First-principles data

formula	system	method	remark	result
CH<sub>2</sub>N(ads) → CH<sub>2</sub>(ads) + N(ads) on Si-terminated Mo<sub>3</sub>Si(110)	-	harmonic transition-state theory on rev-vdW-DF2	this method missed its lab check on barriers	log10 of the forward rate constant in s⁻¹ (200 °C) -1.6; log10 of the forward rate constant in s⁻¹ (300 °C) 1.1; log10 of the forward rate constant in s⁻¹ (400 °C) 2.9; log10 of the backward rate constant in s⁻¹ (300 °C, per site at unit coverages) 3.6
Al<sub>3</sub>Sc(111), Al/Sc-terminated: cyclo[C(CH<sub>2</sub>)CCHCHCH]* → cyclo[C(CH)CCHCHCH]* + H*	-	harmonic transition-state theory on optB88-vdW//rev-vdW-DF2	the same calculation in rev-vdW-DF2 missed its lab check on barriers	log10 of the forward rate constant in s⁻¹ (200 °C) 3.6; log10 of the forward rate constant in s⁻¹ (300 °C) 5.3; log10 of the forward rate constant in s⁻¹ (400 °C) 6.5; log10 of the backward rate constant in s⁻¹ (300 °C, per site at unit coverages) 3.9
the reaction SiClCH3* → CH3* + SiCl* on Si-terminated TaSi2(10-12)	-	harmonic transition-state theory on RPBE//rev-vdW-DF2	a lower path, on which other bonds change too, may exist	log10 of the forward rate constant in s⁻¹ (200 °C) -1.6; log10 of the forward rate constant in s⁻¹ (300 °C) 0.9; log10 of the forward rate constant in s⁻¹ (400 °C) 2.7; log10 of the backward rate constant in s⁻¹ (300 °C, per site at unit coverages) 0.1
CHCHCHC(a) → CHCHCH(a) + C(a) on a tetragonal MoSi<sub>2</sub>(112) slab terminated by Si	-	harmonic transition-state theory on r2SCAN+rVV10//rev-vdW-DF2	the same calculation in rev-vdW-DF2 missed its lab check on barriers	log10 of the forward rate constant in s⁻¹ (200 °C) -7.2; log10 of the forward rate constant in s⁻¹ (300 °C) -3.6; log10 of the forward rate constant in s⁻¹ (400 °C) -1.2
CCHCHCHC* dissociation into CHCHC* and CHC* on Rh(211)	-	harmonic transition-state theory on rev-vdW-DF2	this method missed its lab check on barriers	log10 of the forward rate constant in s⁻¹ (200 °C) 1.4; log10 of the forward rate constant in s⁻¹ (300 °C) 3.5; log10 of the forward rate constant in s⁻¹ (400 °C) 5.0; log10 of the backward rate constant in s⁻¹ (300 °C, per site at unit coverages) 1.8
reaction SiOCH(CH2N(CH3)2)(CH3)* → dmap* + Si* on Cu(111)	dmap: 1-dimethylamino-2-propoxide	harmonic transition-state theory on r2SCAN+rVV10//rev-vdW-DF2	the same calculation in rev-vdW-DF2 missed its lab check on barriers	log10 of the forward rate constant in s⁻¹ (200 °C) 0.7; log10 of the forward rate constant in s⁻¹ (300 °C) 2.8; log10 of the forward rate constant in s⁻¹ (400 °C) 4.2; log10 of the backward rate constant in s⁻¹ (300 °C, per site at unit coverages) 8.1
surface step CH<sub>3</sub>N(CH)CHCN(CH<sub>3</sub>)CH<sub>3</sub>* + O* → CH<sub>3</sub>N(CH)CHCN(CH<sub>2</sub>)CH<sub>3</sub>* + OH* on the (0001) face of cobalt	-	harmonic transition-state theory on optB88-vdW//rev-vdW-DF2	the same calculation in rev-vdW-DF2 missed its lab check on barriers	log10 of the forward rate constant in s⁻¹ (200 °C, per site at unit coverages) -0.4; log10 of the forward rate constant in s⁻¹ (300 °C, per site at unit coverages) 1.9; log10 of the forward rate constant in s⁻¹ (400 °C, per site at unit coverages) 3.6; log10 of the backward rate constant in s⁻¹ (300 °C, per site at unit coverages) 3.8
the reaction Si3H8* + F* → SiH3SiH2SiH2* + HF* on Si-terminated C49-TiSi2(021) (axes a < c < b)	-	harmonic transition-state theory on rev-vdW-DF2	this method missed its lab check on barriers; an adsorbate has partly split; the surface itself rearranges; a lower path, on which other bonds change too, may exist; a much lower path may exist	log10 of the forward rate constant in s⁻¹ (200 °C, per site at unit coverages) -10.3; log10 of the forward rate constant in s⁻¹ (300 °C, per site at unit coverages) -6.2; log10 of the forward rate constant in s⁻¹ (400 °C, per site at unit coverages) -3.3
elementary step CH<sub>2</sub>C* + * → CHC* + H* on Ru(10-11)	-	harmonic transition-state theory on optB88-vdW//rev-vdW-DF2	the same calculation in rev-vdW-DF2 missed its lab check on barriers	log10 of the forward rate constant in s⁻¹ (200 °C) 9.4; log10 of the forward rate constant in s⁻¹ (300 °C) 10.0; log10 of the forward rate constant in s⁻¹ (400 °C) 10.5; log10 of the backward rate constant in s⁻¹ (300 °C, per site at unit coverages) 7.2
bond-breaking step that turns adsorbed C<sub>2</sub>H<sub>2</sub> into adsorbed CHC plus hydrogen adatom on Co/Si-terminated CoSi(100)	-	harmonic transition-state theory on rev-vdW-DF2	this method missed its lab check on barriers	log10 of the forward rate constant in s⁻¹ (200 °C) 6.2; log10 of the forward rate constant in s⁻¹ (300 °C) 7.5; log10 of the forward rate constant in s⁻¹ (400 °C) 8.4; log10 of the backward rate constant in s⁻¹ (300 °C, per site at unit coverages) 10.9; log10 of the reaction probability per collision from the gas (300 °C) 0.0
Al(CH<sub>3</sub>)ClF(ads) → Al(CH<sub>3</sub>)Cl(ads) + F(ads) on Al-terminated Al<sub>3</sub>Ta(110)	-	harmonic transition-state theory on rev-vdW-DF2	this method missed its lab check on barriers	log10 of the forward rate constant in s⁻¹ (200 °C) 6.1; log10 of the forward rate constant in s⁻¹ (300 °C) 7.5; log10 of the forward rate constant in s⁻¹ (400 °C) 8.5; log10 of the backward rate constant in s⁻¹ (300 °C, per site at unit coverages) 13.1; log10 of the reaction probability per collision from the gas (300 °C) 0.0
surface step CH<sub>2</sub>CC* + O* → CHCC* + OH* on the (110) face of tungsten	-	harmonic transition-state theory on optB88-vdW//rev-vdW-DF2	the same calculation in rev-vdW-DF2 missed its lab check on barriers	log10 of the forward rate constant in s⁻¹ (200 °C, per site at unit coverages) -4.7; log10 of the forward rate constant in s⁻¹ (300 °C, per site at unit coverages) -1.6; log10 of the forward rate constant in s⁻¹ (400 °C, per site at unit coverages) 0.5; log10 of the backward rate constant in s⁻¹ (300 °C, per site at unit coverages) 7.7
the reaction Ir(MeCp)(cod)* → Ir(cod)* + (MeCp)* on Ir(211)	cod: 1,5-cyclooctadiene	harmonic transition-state theory on r2SCAN+rVV10//rev-vdW-DF2	the same calculation in rev-vdW-DF2 missed its lab check on barriers	log10 of the forward rate constant in s⁻¹ (200 °C) 10.5; log10 of the forward rate constant in s⁻¹ (300 °C) 10.9; log10 of the forward rate constant in s⁻¹ (400 °C) 11.2; log10 of the backward rate constant in s⁻¹ (300 °C, per site at unit coverages) -4.6; log10 of the reaction probability per collision from the gas (300 °C) 0.0
dissociation of adsorbed Co(CO) into adsorbed Co and adsorbed CO on the mixed Al/Co-terminated CoAl(110) surface	-	harmonic transition-state theory on optB88-vdW//rev-vdW-DF2	the same calculation in rev-vdW-DF2 missed its lab check on barriers; the program warned about an electronic state	log10 of the forward rate constant in s⁻¹ (200 °C) 11.8; log10 of the forward rate constant in s⁻¹ (300 °C) 11.9; log10 of the forward rate constant in s⁻¹ (400 °C) 12.0; log10 of the backward rate constant in s⁻¹ (300 °C, per site at unit coverages) 7.5
elementary step MoOF<sub>2</sub>* + * → MoOF* + F* on Mo(321)	-	harmonic transition-state theory on optB88-vdW//rev-vdW-DF2	the same calculation in rev-vdW-DF2 missed its lab check on barriers; no saddle was found on the path	log10 of the forward rate constant in s⁻¹ (200 °C) 11.7; log10 of the forward rate constant in s⁻¹ (300 °C) 12.1; log10 of the forward rate constant in s⁻¹ (400 °C) 12.4; log10 of the backward rate constant in s⁻¹ (300 °C, per site at unit coverages) 5.6
C<sub>2</sub>H<sub>4</sub>(ads) → 2 CH<sub>2</sub>(ads) on NiAl(110) with Al/Ni termination	-	harmonic transition-state theory on optB88-vdW//rev-vdW-DF2	the same calculation in rev-vdW-DF2 missed its lab check on barriers	log10 of the forward rate constant in s⁻¹ (200 °C) -0.6; log10 of the forward rate constant in s⁻¹ (300 °C) 1.7; log10 of the forward rate constant in s⁻¹ (400 °C) 3.3; log10 of the backward rate constant in s⁻¹ (300 °C, per site at unit coverages) 10.2; log10 of the reaction probability per collision from the gas (300 °C) -10.9
SiF<sub>4</sub>(ads) → SiF<sub>3</sub>(ads) + F(ads) on Si-terminated NiSi<sub>2</sub>(111)	-	harmonic transition-state theory on RPBE//rev-vdW-DF2	-	log10 of the forward rate constant in s⁻¹ (200 °C) -1.5; log10 of the forward rate constant in s⁻¹ (300 °C) 0.8; log10 of the forward rate constant in s⁻¹ (400 °C) 2.4; log10 of the backward rate constant in s⁻¹ (300 °C, per site at unit coverages) -2.7; log10 of the reaction probability per collision from the gas (300 °C) -15.1
RuO<sub>3</sub>(ads) → RuO<sub>2</sub>(ads) + O(ads) on Al-terminated RuAl(100)	-	harmonic transition-state theory on RPBE//rev-vdW-DF2	-	log10 of the forward rate constant in s⁻¹ (200 °C) 9.9; log10 of the forward rate constant in s⁻¹ (300 °C) 10.5; log10 of the forward rate constant in s⁻¹ (400 °C) 10.9; log10 of the backward rate constant in s⁻¹ (300 °C, per site at unit coverages) -0.5; log10 of the reaction probability per collision from the gas (300 °C) 0.0
SiCl<sub>2</sub>F(ads) → SiClF(ads) + Cl(ads) on NiSi(010) (Ni/Si termination, b < a < c)	-	harmonic transition-state theory on RPBE//rev-vdW-DF2	-	log10 of the forward rate constant in s⁻¹ (200 °C) 9.2; log10 of the forward rate constant in s⁻¹ (300 °C) 9.7; log10 of the forward rate constant in s⁻¹ (400 °C) 10.0; log10 of the backward rate constant in s⁻¹ (300 °C, per site at unit coverages) 4.6
Al(C<sub>2</sub>H<sub>5</sub>)<sub>3</sub>* → Al(C<sub>2</sub>H<sub>5</sub>)<sub>2</sub>* + C<sub>2</sub>H<sub>5</sub>* reaction on aluminum-terminated γ-TiAl(110)	-	harmonic transition-state theory on r2SCAN+rVV10//rev-vdW-DF2	the same calculation in rev-vdW-DF2 missed its lab check on barriers; it probably has a faster way to split; the slab's lower magnetic state isn't used; a reactant or product has no intact minimum	log10 of the forward rate constant in s⁻¹ (200 °C) 12.5; log10 of the forward rate constant in s⁻¹ (300 °C) 12.5; log10 of the forward rate constant in s⁻¹ (400 °C) 12.6; log10 of the reaction probability per collision from the gas (300 °C) 0.0
the reaction SiFCH3* → SiCH3* + F* on Ni-terminated δ-Ni2Si(100) (axes b < a < c)	-	harmonic transition-state theory on RPBE//rev-vdW-DF2	-	log10 of the forward rate constant in s⁻¹ (200 °C) 5.3; log10 of the forward rate constant in s⁻¹ (300 °C) 6.7; log10 of the forward rate constant in s⁻¹ (400 °C) 7.7; log10 of the backward rate constant in s⁻¹ (300 °C, per site at unit coverages) 7.7
dissociation of adsorbed CH<sub>2</sub>C into adsorbed CHC and adsorbed H on the Ru/Si-terminated (110) surface of CsCl-type RuSi	-	harmonic transition-state theory on r2SCAN+rVV10//rev-vdW-DF2	the same calculation in rev-vdW-DF2 missed its lab check on barriers	log10 of the forward rate constant in s⁻¹ (200 °C) -0.5; log10 of the forward rate constant in s⁻¹ (300 °C) 2.0; log10 of the forward rate constant in s⁻¹ (400 °C) 3.7; log10 of the backward rate constant in s⁻¹ (300 °C, per site at unit coverages) 7.3
the reaction AlHF* → AlF* + H* on Al/Ir-terminated IrAl(110)	-	harmonic transition-state theory on rev-vdW-DF2	this method missed its lab check on barriers; a bond is so stretched that an adsorbate may be little more than its pieces	log10 of the forward rate constant in s⁻¹ (200 °C) 12.3; log10 of the forward rate constant in s⁻¹ (300 °C) 12.4; log10 of the forward rate constant in s⁻¹ (400 °C) 12.6
reaction Ti(N(CH3)2)2(Cp)* → Ti(N(CH3)2)(Cp)* + N(CH3)2* on Al-terminated Al3Ti(110)	-	harmonic transition-state theory on r2SCAN+rVV10//rev-vdW-DF2	the same calculation in rev-vdW-DF2 missed its lab check on barriers; may include the slab's own magnetism	log10 of the forward rate constant in s⁻¹ (200 °C) 8.0; log10 of the forward rate constant in s⁻¹ (300 °C) 9.0; log10 of the forward rate constant in s⁻¹ (400 °C) 9.6
Ta(NH<sub>3</sub>)I<sub>2</sub>* → Ta(NH<sub>2</sub>)(HI)I* on the N-terminated ε-TaN(10-11) surface	-	harmonic transition-state theory on optB88-vdW//rev-vdW-DF2	the same calculation in rev-vdW-DF2 missed its lab check on barriers; the barrier may be far too high, as the path may not begin at the reactant's lowest pose; only an estimate, as no saddle converged	log10 of the forward rate constant in s⁻¹ (200 °C) -7.1; log10 of the forward rate constant in s⁻¹ (300 °C) -3.8; log10 of the forward rate constant in s⁻¹ (400 °C) -1.4; log10 of the backward rate constant in s⁻¹ (300 °C) 7.2
CHCC* → CH* + C2* on Si-terminated IrSi(011) (b < a < c)	-	harmonic transition-state theory on RPBE//rev-vdW-DF2	-	log10 of the forward rate constant in s⁻¹ (200 °C) -3.0; log10 of the forward rate constant in s⁻¹ (300 °C) -0.2; log10 of the forward rate constant in s⁻¹ (400 °C) 1.7; log10 of the backward rate constant in s⁻¹ (300 °C, per site at unit coverages) 7.5
elementary step CH<sub>3</sub>CH<sub>2</sub>CHC* + * → CH<sub>3</sub>CHCHC* + H* on Ni(111)	-	harmonic transition-state theory on optB88-vdW//rev-vdW-DF2	the same calculation in rev-vdW-DF2 missed its lab check on barriers	log10 of the forward rate constant in s⁻¹ (200 °C) 4.6; log10 of the forward rate constant in s⁻¹ (300 °C) 6.0; log10 of the forward rate constant in s⁻¹ (400 °C) 7.1; log10 of the backward rate constant in s⁻¹ (300 °C, per site at unit coverages) 6.8
reaction Al(CH3)(Cp)* → Al(Cp)* + CH3* on Al/Rh-terminated RhAl(110)	-	harmonic transition-state theory on RPBE//rev-vdW-DF2	-	log10 of the forward rate constant in s⁻¹ (200 °C) 5.6; log10 of the forward rate constant in s⁻¹ (300 °C) 7.0; log10 of the forward rate constant in s⁻¹ (400 °C) 8.1; log10 of the backward rate constant in s⁻¹ (300 °C, per site at unit coverages) 4.3
reaction CO* → C* + O* on Mo/N-terminated β-Mo2N(001)	-	harmonic transition-state theory on r2SCAN+rVV10//rev-vdW-DF2	the same calculation in rev-vdW-DF2 missed its lab check on barriers	log10 of the forward rate constant in s⁻¹ (200 °C) 1.2; log10 of the forward rate constant in s⁻¹ (300 °C) 3.2; log10 of the forward rate constant in s⁻¹ (400 °C) 4.6; log10 of the backward rate constant in s⁻¹ (300 °C, per site at unit coverages) -6.1; log10 of the reaction probability per collision from the gas (300 °C) 0.0
elementary step cyclo[C(CH<sub>2</sub>CH<sub>3</sub>)(SiI)CHCHCHCH]_ads → cyclo[C(CH<sub>2</sub>CH<sub>3</sub>)(Si)CHCHCHCH]_ads + I_ads at the Si-terminated CoSi<sub>2</sub>(111) surface	-	harmonic transition-state theory on optB88-vdW//rev-vdW-DF2	the same calculation in rev-vdW-DF2 missed its lab check on barriers; the saddle has no imaginary mode on a rigid slab; an earlier saddle may be higher	log10 of the forward rate constant in s⁻¹ (200 °C) 9.5; log10 of the forward rate constant in s⁻¹ (300 °C) 10.4; log10 of the forward rate constant in s⁻¹ (400 °C) 11.0; log10 of the backward rate constant in s⁻¹ (300 °C, per site at unit coverages) 6.9
elementary step CH<sub>3</sub>NCCH<sub>2</sub>* → CH<sub>3</sub>NC* + CH<sub>2</sub>* on Si-terminated RhSi(011) in the MnP structure (b < a < c setting)	-	harmonic transition-state theory on optB88-vdW//rev-vdW-DF2	the same calculation in rev-vdW-DF2 missed its lab check on barriers	log10 of the forward rate constant in s⁻¹ (200 °C) 0.2; log10 of the forward rate constant in s⁻¹ (300 °C) 2.5; log10 of the forward rate constant in s⁻¹ (400 °C) 4.1; log10 of the backward rate constant in s⁻¹ (300 °C, per site at unit coverages) 8.5; log10 of the reaction probability per collision from the gas (300 °C) 0.0
SiI_ads + H_ads -> HI_ads + Si_ads on Mo<sub>5</sub>Si<sub>3</sub>(110) (Si-terminated)	-	harmonic transition-state theory on r2SCAN+rVV10//rev-vdW-DF2	the same calculation in rev-vdW-DF2 missed its lab check on barriers	log10 of the forward rate constant in s⁻¹ (200 °C, per site at unit coverages) -8.5; log10 of the forward rate constant in s⁻¹ (300 °C, per site at unit coverages) -4.6; log10 of the forward rate constant in s⁻¹ (400 °C, per site at unit coverages) -1.9; log10 of the backward rate constant in s⁻¹ (300 °C, per site at unit coverages) 9.7